DFT results

Task: estimate the GGA-PBEsol result for VAlO₃ [R-3].
Answer: a-axis lattice constant 4.841 Å, unit cell dimension c 13.63 Å, density 4.536 g/cm^3, avg. NN distance rNN 1.881 Å and average distance from Al to its 6 nearest neighbors 1.916 Å